Computed values

formula	case	method	remark	emission angle θ with respect to the surface normal as the Br2(SiH) comes clear [degrees]	parallel kinetic energy E∥ of Br2(SiH) on clearing the surface [eV]	rovibrational kinetic energy of Br2(SiH) as it clears the surface [eV]	slab kinetic energy as Br2(SiH) clears the surface [eV]	maximum substrate atom displacement at the moment of Br2(SiH) escape [Å]
clean Si(100)-p(2×2) (buckled dimers) + 6.8 HBr/nm²	recoil ejection of Br from the surface, kick along the outward normal to the Br atom, which has 1 Br-Si bond to the surface and is outermost, 1.18 nm² cell at 0 K, one trajectory after a recoil of 4.076 eV	r2SCAN molecular dynamics	may be off, as the trajectory didn't conserve energy well	27	0.02	0.39	0.43	0.98